DFT results

[rev-vdW-DF2] CHC on Mo(110) with 10.7 preadsorbed O atoms per nm², 1.12 nm² cell (remark: this method missed its lab check on clean surfaces; the layer has a lower arrangement that the search missed): formation energy (against CH4(g) and H2(g)) = 2.16 eV, change in adsorption energy from the clean surface (positive if weaker) = 1.11 eV
[r²SCAN+rVV10//rev-vdW-DF2] Ru(10-15) with adsorbed CH3C(CH2)C(CH3)CH3 (remark: the same calculation in rev-vdW-DF2 missed its lab check): formation energy (against CH4(g) and H2(g)) = 2.81 eV
[HSE06] H_i in a-InGaZnO4, mean over 3 sites with 3 In around the hydroxyl's O, Fermi level at the conduction band minimum, against ½H2 (remark: a learned potential made the glass; not checked against measurements): formation energy (charge +1) = -0.60 eV